Rb2HgO [Cm]; r2SCAN+rVV10; distance to the next valence band 0.62 eV
Ag2CdSiS4 [I-42m]; r2SCAN; distance to the next valence band 0.47 eV
Rb<sub>2</sub>TbBiSe<sub>4</sub> [P2/m]; r2SCAN+rVV10; distance to the next valence band 0.28 eV
MgSe [P42/mnm]; r2SCAN+rVV10; distance to the next valence band 0.04 eV
MgHfO3 [Cmcm]; r2SCAN; distance to the next valence band 0.22 eV
C<sub>18</sub>H<sub>20</sub>N<sub>2</sub> [P2<sub>1</sub>/c]; r2SCAN+rVV10; distance to the next valence band 0.00 eV
VIrSn [F-43m]; r2SCAN; distance to the next valence band 0.00 eV
α-Cs<sub>2</sub>MoO<sub>4</sub>; r2SCAN; distance to the next valence band 0.00 eV
Na<sub>6</sub>Pb<sub>3</sub>P<sub>4</sub>S<sub>16</sub> [R3m]; r2SCAN; distance to the next valence band 0.00 eV
NaRa<sub>2</sub>NpO<sub>6</sub> [Fm-3m]; r2SCAN; distance to the next valence band 0.00 eV
AcPdBr [P-3m1]; r2SCAN+rVV10; distance to the next valence band 1.34 eV
Cs2Ba2US6 [C2/m]; r2SCAN+rVV10; distance to the next valence band 0.11 eV
Be<sub>2</sub>Ge<sub>2</sub>As<sub>3</sub>P [C2]; r2SCAN; distance to the next valence band 0.00 eV
KNa<sub>2</sub>H<sub>3</sub> [P-3m1]; r2SCAN; distance to the next valence band 0.13 eV
C<sub>16</sub>H<sub>15</sub>BrCl<sub>3</sub>NO<sub>2</sub> [P-1]; r2SCAN+rVV10; distance to the next valence band 0.04 eV
Cs<sub>4</sub>CdU<sub>3</sub>O<sub>12</sub> [Im-3m]; r2SCAN; distance to the next valence band 0.00 eV